Task: estimate the PBEsol result for ScPtAg (space group I4mm).
Answer: formation energy -0.7 eV/atom

Q: What does vdW-DF3-opt2 give for WNb3S8 (space group C2/m)?
A: The formation energy is -1.1 eV/atom.

Task: estimate the PET-MAD-S 1.6 (machine-learned potential) result for Au3Ag3Fr2S4 (space group P-1) (remark: doubtful: it relaxed to a cell whose proportions differ from the given one's by over 8%).
Answer: formation energy -0.5 eV/atom

Q: What does r2SCAN+rVV10 give for Sr2CdSb2 (space group Cmc21) (remark: doubtful: it includes the strain energy of another functional's geometry)?
A: The formation energy is -1.0 eV/atom.

Q: What does WC give for V2TiN (space group P4/nmm) (remark: doubtful: it includes the strain energy of another functional's geometry)?
A: The formation energy is -1.1 eV/atom.

Q: What does MACE-MPA-0 (machine-learned potential) give for GaHf2C (space group P6_3/mmc)?
A: The formation energy is -0.8 eV/atom.

Task: estimate the r2SCAN+rVV10 result for YNi3Cu2 (space group P6/mmm).
Answer: formation energy -0.3 eV/atom

Task: estimate the vdW-DF2 result for PdPt4La (space group F-43m) (remark: doubtful: it includes the strain energy of another functional's geometry).
Answer: formation energy -0.7 eV/atom

Q: What does r2SCAN give for TaRh2B4 (space group Immm)?
A: The formation energy is -0.6 eV/atom.

Q: What does r2SCAN give for ZnB2GeO6 (space group R-3)?
A: The formation energy is -2.2 eV/atom.

Q: What does r2SCAN give for InPd2Au (space group I4/mmm)?
A: The formation energy is -0.5 eV/atom.

Q: What does r2SCAN+rVV10 give for Ta3Si (space group I4/mmm) (remark: doubtful: it includes the strain energy of another functional's geometry)?
A: The formation energy is -0.1 eV/atom.
Measurements on Ta3Si (P42/n) find a formation enthalpy of -154 kJ/mol (298 K).